Calculated properties

* TaW2S4Te2 (Cm): r2SCAN+D3(BJ) mean distance from Te to its 3 nearest neighbours 2.754 Å
* RbSc5Te4Se4 (Cm): r2SCAN meta-GGA mean distance from Te to its 3 nearest neighbours 2.908 Å, mean distance from Se to its 3 nearest neighbours 2.713 Å
* Zr4Te5S3 (Cm): r2SCAN+D3(BJ) mean distance from Te to its 3 nearest neighbours 2.901 Å, mean distance from S to its 3 nearest neighbours 2.570 Å
* KIrTeSe (C2/m): r2SCAN meta-GGA mean distance from Te to its 3 nearest neighbours 2.673 Å, mean distance from Se to its 3 nearest neighbours 2.572 Å
* AgAlSiTe2Se2 (C2): HSE06 hybrid DFT mean distance from Te to its 3 nearest neighbours 2.641 Å, mean distance from Se to its 3 nearest neighbours 2.483 Å
* Mo4S2TeSe5 (Pm): r2SCAN+rVV10 mean distance from Te to its 3 nearest neighbours 2.699 Å, mean distance from Se to its 3 nearest neighbours 2.531 Å
* NbW2S3TeSe2 (Cm): r2SCAN+D3(BJ) mean distance from Te to its 3 nearest neighbours 2.737 Å, mean distance from Se to its 3 nearest neighbours 2.561 Å
* Ag2TeS3 (Cc): HSE06 hybrid DFT mean distance from Te to its 3 nearest neighbours 2.361 Å